Simulation summary

With r²SCAN+rVV10, we obtain for a surface Zn atom (bonded to 3 O, and to N of the adsorbate; 0.2 Å above the adsorbate-free surface's top heavy atom) beside the adsorbed product of the step SiMe3(NMe2) → SiMe3* + NMe2* on bare (10$\bar{1}$0) facet of hexagonal wurtzite ZnO (coverage = 0.75/nm2) (remark: the product may have lower forms) a shortest bond length Zn-O of 1.97 Å, a longest bond length Zn-O of 2.17 Å and a bond length Zn-N (to the adsorbate) of 2.07 Å. Calculations on a surface Zn atom (bonded to 3 O, and to N of the adsorbate; 1.5 Å below the adsorbate-free surface's top heavy atom) beside intact adsorbed SiH3(NMe2) on clean amorphous InGaZnO$_4$ (coverage = 0.86/nm2) with r²SCAN+rVV10 (remark: one small patch, and a learned potential made the glass; at best metastable, as a reacted form is lower) yield a shortest bond length Zn-O of 1.96 Å, a longest bond length Zn-O of 2.05 Å and a bond length Zn-N (to the adsorbate) of 2.00 Å.